DFT results

BEEF-vdW gives a neutral C$_{i}$ center in monoclinic ZnLa$_{2}$Si [P2$_{1}$/m] (32-atom supercell) a N(E) within ~0.4 eV of E$_{F}$ of 0.957 states/eV per atom.